At the hybrid DFT (HSE06) level, a pair made of an yttrium-on-hafnium substitution and a magnesium-on-hafnium substitution in monoclinic HfO2 [P21/c] (in its lowest form at each charge) (remark: its two charges lie on unlike sites or axes; not checked against measurements) shows a (-1/0) thermodynamic transition level above the valence band edge of 1.03 eV, a pressure coefficient of the energy separation from the VBM up to the (0/-1) level of -2 meV/GPa and a shift per unit pressure of the (0/-1) trap depth measured from the conduction band edge, E_C − E_T of 2 meV/GPa.